Computed values

formula	space group	case	theory	remark	result
FeRhNi2	I4/mmm	(100) surface, 3.6 Å film	PBEsol+SOC	-	surface energy 2.55 J/m²
MnAt₂	C2/m	neutral Mn-on-At antisite, 36-atom host supercell	r2SCAN+rVV10	-	mean outward shift of the defect site's first shell of neighbours 0.171 Å; largest shift of a host atom 0.408 Å
NiAu2Sn4	C2/m	(110) surface, 7.7 Å film	HSE06	-	computed band gap 0.00 eV
LiC₂HO₂(010)	P-1	d_slab = 4.7 Å	PBEsol	-	ionization potential 6.18 eV
CoNi₅(110)	P4/mmm	d_slab = 6.9 Å	LDA	-	net moment 0.80 μB per atom
Cd₂₅Fe₂S₂₇	R3m	long dopant–dopant distance	PET-OMat-S (machine-learned potential)	-	interaction energy of the pair (negative for attraction) -0.015 eV
Ga₂V₂O₇(010)	C2/m	d_slab = 12.8 Å	HSE06	-	computed band gap 1.90 eV
MnCl2Br2	P-1	Bi substituting for Mn, 1 in 6	LDA	-	net spin moment of the cell 14.01 μB; largest spin moment on one atom 2.733 μB
TaNb₂(001)	I4/mmm	d_slab = 19.7 Å	HISS+SOC	-	computed band gap 0.00 eV
Cs2TaF2Br4	C2/m	-	BEEF-vdW	doubtful: it includes the strain energy of another functional's geometry	energy of formation -2.08 eV per atom
La₂Co₃CuAs₄	P-4m2	-	PET-OMat-S (machine-learned potential)	-	shear modulus (Hill average) 56.00 GPa; Young's modulus (Hill average) 144.0 GPa; elastic constant C11 184.1 GPa; elastic constant C12 64.42 GPa; elastic constant C13 84.07 GPa; elastic constant C33 174.2 GPa
Y₂CuAl₃(11-20)	P3m1	d_slab = 8.9 Å	HSE06	-	density of states within about 0.2 eV of the Fermi level 0.518 states/eV per atom
Ga₅AlAs₃Sb₃	Cm	neutral Ga vacancy defect (site 4 of 5), 36-atom simulation cell, with respect to the elemental phases	OFR2	doubtful: it includes the strain energy of another functional's geometry	defect formation energy 2.97 eV
PtAg₂Cu₄(11-20)	R3m	d_slab = 4.1 Å	N12	-	work function 4.18 eV
La₂Ru₂Al(100)	Immm	d_slab = 8.0 Å	MVS	-	work function 3.09 eV
Zr₅MoRh₄	P4/mmm	-	HSE06	-	density of states within about 0.2 eV of the Fermi level 0.634 states/eV per atom